Calculated properties

We ran RPBE//r2SCAN+rVV10 on the reaction H(surface) + 1/2 I2(g) → I(surface) + 1/2 H2(g) on H-terminated Si(110) (one H per top Si atom) with 9.6 H per nm² replaced by I (1.25 nm² slab cell) (remark: r2SCAN+rVV10 missed its lab check on metals; a rebuilt layer, which a real surface needn't reach) and found that its coverage-averaged reaction energy, 0 → this coverage is -0.07 eV.
We ran rev-vdW-DF2//r2SCAN+rVV10 on the reaction O(surface) + 2 HF(g) → 2 F(surface) + H2O(g) on initially clean rutile GeO₂(110) with 1.9 O atoms per nm² each replaced by 2 F atoms (1.07 nm² slab cell) (remark: not checked against measurements; sensitive to the slab's thickness) and found that its coverage-averaged reaction energy, 0 → this coverage is -1.34 eV and its mean reaction energy between 0.9 nm⁻² and this coverage is -1.34 eV.
We ran rev-vdW-DF2//r2SCAN+rVV10 on the reaction H(surface) + HCl(g) → Cl(surface) + H2(g) on H-terminated Ge(111) (one H per top Ge atom) with 4.8 H per nm² replaced by Cl (1.25 nm² slab cell) (remark: r2SCAN+rVV10 missed its lab check on metals) and found that its coverage-averaged reaction energy, 0 → this coverage is -0.69 eV and its mean reaction energy between 2.4 nm⁻² and this coverage is -0.63 eV.